Simulation summary

| formula | system | theory | remark | highest occupied level of the slab relative to vacuum [eV] | slab CBM vs. vacuum [eV] |
|---|---|---|---|---|---|
| amorphous SiO₂ with 4.1 OH per 100 Å² of surface | inhibitor layer of trimethoxy(propyl)silane (bound by Si(nPr)(OMe)3 + H* → SiC5H13O2* + CH4O), 1.45 nm² cell, 0.7 molecules per nm² | r2SCAN+rVV10 | one patch of a glass that a learned potential made; the slab has a lower form; this layer may not form | -7.42 | -1.93 |